DFT results

Crystal  Space group  System  Method  Remark  Result
KMnCl3  P2_1/m, No. 11  (010) face, d_slab = 7.8 Å  HSE06 hybrid DFT  not the ground state  average nearest-neighbor distance ⟨d_NN⟩ 2.515 angstrom; extent of the slab's atomic coordinates along the surface normal 6.124 angstrom; minimum interatomic distance 2.299 angstrom
BaMgS2  Pmmn, No. 59  (010) face, d_slab = 12.5 Å  HSE06 hybrid DFT  -  average nearest-neighbor distance ⟨d_NN⟩ 2.639 angstrom; extent of the slab's atomic coordinates along the surface normal 10.54 angstrom; minimum interatomic distance 2.445 angstrom
Cd4HgS2Se3  R3m  (11-20) surface, 4.2 Å film  r2SCAN meta-GGA  -  average nearest-neighbor distance ⟨d_NN⟩ 2.517 angstrom; extent of the slab's atomic coordinates along the surface normal 2.768 angstrom; minimum interatomic distance 2.466 angstrom
Rh3Ga  -  (111) film, about 13 Å thick, with Al for the outermost Ga  DFT (PBEsol)  -  average nearest-neighbor distance ⟨d_NN⟩ 2.637 angstrom; separation of the outermost nuclei along the surface normal 10.83 angstrom; distance from a substituted site to the nearest host atom in the film 2.620 angstrom
FrGaS2  C2/c  (100) surface, 10.3 Å film  HSE06 hybrid DFT  -  average nearest-neighbor distance ⟨d_NN⟩ 2.582 angstrom; extent of the slab's atomic coordinates along the surface normal 9.218 angstrom; minimum interatomic distance 2.260 angstrom
Zn3Sb2  P-1  (100) surface, 4.2 Å film  DFT (PBEsol)  -  average nearest-neighbor distance ⟨d_NN⟩ 2.525 angstrom; extent of the slab's atomic coordinates along the surface normal 3.656 angstrom; minimum interatomic distance 2.469 angstrom
Lu2CAt2  P-3m1, No. 164  free-standing 2D crystal, 2-layer slab  HSE06+D3  -  average nearest-neighbor distance ⟨d_NN⟩ 2.775 angstrom; separation of the outermost nuclei along the surface normal 17.69 angstrom; mean layer spacing 10.74 angstrom
CrIrGa2  Fm-3m, No. 225  (110) face, d_slab = 10.7 Å  DFT (PBEsol)  -  average nearest-neighbor distance ⟨d_NN⟩ 2.564 angstrom; extent of the slab's atomic coordinates along the surface normal 8.991 angstrom; minimum interatomic distance 2.504 angstrom